Simulation summary

Calculations on a surface Hf atom (bonded to 6 O, and to O of the adsorbate; 1.8 Å below the adsorbate-free surface's top heavy atom) beside intact adsorbed acetic acid on hydroxylated (-111) face of monoclinic-phase HfO2 bearing 2.3 terminal and 2.3 bridging OH groups per square nanometer (adsorbate coverage of 0.76 per nm²) with HSE06 ΔSCF on r2SCAN+rVV10 geometries (remark: its lab check passed, but had no case like this; at best metastable, as a reacted form is lower; less sure for a transition metal in a compound) yield a Hf 4f7/2 core-level shift with respect to the substrate line of 0.22 eV.